Calculated properties

Calculations on Sr<sub>3</sub>GaGe<sub>3</sub> (Imm2) with r²SCAN+rVV10 yield a K<sub>0</sub> of 47 GPa. Calculations on Co<sub>7</sub>Ir (Fm-3m) with r2SCAN meta-GGA yield a K<sub>0</sub> of 211 GPa. With r2SCAN meta-GGA, we obtain for NiMn2S4 (Fd-3m) a K<sub>0</sub> of 77 GPa. With r²SCAN+rVV10, we obtain for CaTa<sub>2</sub>O<sub>6</sub> (P-31m) a K<sub>0</sub> of 120 GPa. Calculations on Cu<sub>9</sub>Ag (Pmmm) with r2SCAN meta-GGA yield a K<sub>0</sub> of 153 GPa. Calculations on Ca<sub>3</sub>CePt<sub>4</sub> (I4/mmm) with r2SCAN meta-GGA yield a K<sub>0</sub> of 81 GPa. With r2SCAN meta-GGA, we obtain for Ti<sub>5</sub>Nb<sub>3</sub> (Pmm2) a K<sub>0</sub> of 120 GPa. Calculations on PbGeS<sub>2</sub> (P2<sub>1</sub>/c) with r2SCAN meta-GGA yield a K<sub>0</sub> of 26 GPa.